Computed values

interstitial O in amorphous In-Ga-Zn oxide (In:Ga:Zn = 2:1:1), mean over sites by r2SCAN (remark: a learned potential made the glass; not checked against measurements, and a related check on crystals missed) -> (2−/0) charge transition level above the VBM 0.55 eV
MoSi2(10-11) surface reaction CH2NH2* → CH2NH* + H* (hexagonal crystal structure, Si-terminated slab) by r2SCAN+rVV10//rev-vdW-DF2 (remark: not checked against measurements; the surface itself rearranges) -> surface reaction energy ΔE, each adsorbate in its own cell -0.46 eV
monoclinic-phase (001) HfO2 on top of a-SiO2, O atom (bonded to 1 Si at 1.69 Å and 2 Hf at 2.12 Å; 2.8 Å from the defect's centre; 0.1 Å into the monoclinic HfO2 from the interface) at interstitial H (charge -1; 2.3 Å into the amorphous SiO2 from the interface) in a stack by r2SCAN ΔSCF on HSE06 geometries (remark: atoms' shifts narrowly missed their lab check; one small model of the interface; includes a wider rearrangement of the stack; atoms move off their sites) -> O 1s core-level shift (CLS) referenced to the mean binding energy within the m-HfO2 in the absence of the defect 0.52 eV
IGZO (InGaZnO4) [P2/m], Os_Ga, ordered cation arrangement, net magnetization 2 μB (q = +3), 1 μB (q = +2) by r2SCAN (remark: the carrier changes its orbital on the way; from an extrapolated curve; such barriers missed their lab check, and real ones can be far lower) -> classical e⁻ capture barrier (CCD curve crossing, q_initial = +3) 0.09 eV
amorphous SiO2 with 4.1 OH per nm², reaction O-H* + (O)2MoCl3* → (O)3MoCl2* + HCl (later ligand exchange; following O-H* + MoCl5 → O-MoCl4* + HCl and then O-H* + O-MoCl4* → (O)2MoCl3* + HCl; the grafted Mo is bonded to two O of the surface), 1.45 nm² cell by RPBE//r2SCAN+rVV10 (remark: not checked against measurements; one patch of a glass that a learned potential made) -> energy of reaction to the separated products 0.43 eV, pre-desorption reaction energy (to adsorbed products) 0.86 eV, desorption energy of the gaseous product -0.43 eV
gas-phase dissociative electron attachment e⁻ + ZnMe(SiMe3) → Zn(SiMe3)⁻ + CH3 by PBE0-D3(BJ)//ωB97X-D3(BJ) (remark: not checked against measurements) -> thermodynamic threshold energy at 0 K 2.09 eV
HfZrO4 [Cmmm], interstitial Zn, with the pure elements as reservoirs by rev-vdW-DF2 with HSE06 band edges (remark: a lower state may be missing; not checked against measurements) -> formation energy with the Fermi level at midgap 0.88 eV, most stable charge state with the Fermi level at midgap 2 e
GaEt3 adsorbed on Si(111), with one H on each top Si atom, coverage 0.87 per nm², intact by r2SCAN+rVV10 -> closest nonbonded contact between adsorbate Ga and surface H 2.25 Å